## titanite-type CaGe2O5 in C2/c, +2% biaxial strain in the (001) plane
DFT (PBEsol) results
lowest optical phonon at the zone centre (negative if imaginary): 82.85 cm⁻¹
mean electronic relative permittivity: 3.911
long-wavelength refractive index (mean over directions): 1.978